{"compound": "CdHg2ZnS4(11-20) surface", "space_group": "P3m1", "system": "6.1 Å film", "method": "r2SCAN+rVV10", "conduction band minimum below the vacuum level [eV]": 4.27}
{"compound": "Rb2AuCuTe2", "system": "film, in (100) orientation,, about 8 Å thick (on the ordered crystal's own axes), with Tl for the outermost Rb", "method": "PBEsol+SOC", "conduction band minimum below the vacuum level [eV]": 4.57}